Simulation summary

[PBEsol on HSE06 geometries] wurtzite aluminium nitride, interstitial hydrogen atom next to yttrium substituting for aluminum, charge 0, spin 1/2, about Cs symmetry, nucleus: Al with 4 N at 1.88 to 1.89 Å, 3.9 Å from the atom with the most spin, mean of 2 alike (remark: this charge is never the stable one; the isotropic part lacks core polarization): isotropic ²⁷Al HFCC = 32.3 MHz, ²⁷Al anisotropic hyperfine constant b (A∥ = a + 2b) = 3.40 MHz
[r²SCAN on HSE06 geometries] sapphire (aluminum(III) oxide), niobium substituting for aluminum, charge 0, spin 1, about C3 symmetry, nucleus: Al with 6 O at 1.84 to 2.01 Å, 2.78 Å from the atom with the most spin (remark: the isotropic part lacks core polarization): isotropic ²⁷Al HFCC = -1.22 MHz, ²⁷Al anisotropic hyperfine constant b (A∥ = a + 2b) = 0.58 MHz